When CuO8Sn6Zn (space group I4mm, tetragonal) is calculated with MACE-MPA-0 (machine-learned potential) (remark: doubtful: it includes the strain energy of another functional's geometry), the ΔH_mix relative to CuSn3O4 (P4mm) and ZnSn3O4 (P4mm) is 2.143 meV/atom.